HSE run on oxygen vacancy near the Al2O3/GaN(0001) interface, 1.7 Å deep in a-Al2O3 on N-face GaN (000-1), interface 2, 3 Al neighbours (remark: one site in one model; the defect moves or rebonds away from this site; a lower structure may be missing; this method missed its lab check) finished: (+2/0) charge transition level above the VBM of GaN = 2.30 eV, (+2/0) charge transition level below the CBM of GaN = 0.91 eV, defect level (+2/0) above EV of a-Al2O3 = 3.56 eV, trap depth below the conduction band of amorphous Al2O3, +2/0 transition = 1.88 eV
r²SCAN run on Ga dangling bond (backed by three N) with added OH near the interface of SiO2 on the polar faces of GaN, at a depth of 0.7 Å in GaN, measured from interface 1 between its Ga face (0001) and SiO2 (remark: one site in one model; a lower structure may be missing; the passivant also bonds to other atoms; the defect moves or rebonds away from this site; the same calculation in HSE06 missed its lab check) finished: (+2/0) charge transition level above the VBM of GaN = 1.48 eV
HSE run on an N vacancy near the interface of pseudomorphic Al0.25Ga0.75N on GaN(0001), 4.2 Å into the GaN from interface 1, the Ga face, (0001), of GaN against Al0.25Ga0.75N, at a site bonded to 4 Ga (remark: one site in one model; this method missed its lab check) finished: (+3/+1) charge transition level above the VBM of GaN = 0.47 eV, (+3/+1) charge transition level below the CBM of GaN = 2.74 eV, (+3/+1) charge transition level above the VBM of Al0.25Ga0.75N = 0.72 eV, (+3/+1) charge transition level below the CBM of Al0.25Ga0.75N = 2.99 eV, (+1/0) charge transition level above the VBM of GaN = 3.11 eV, (+1/0) charge transition level below the CBM of GaN = 0.11 eV
TASK run on N vacancy near the interface of Si3N4 on the polar faces of GaN, 6.0 Å into the GaN from interface 2 (N-face (000-1) GaN against Si3N4), site bonded to 4 Ga (remark: one site in one model; the same calculation in HSE06 missed its lab check) finished: (+1/0) charge transition level above the VBM of GaN = 2.66 eV, (0/-1) charge transition level above the VBM of GaN = 2.74 eV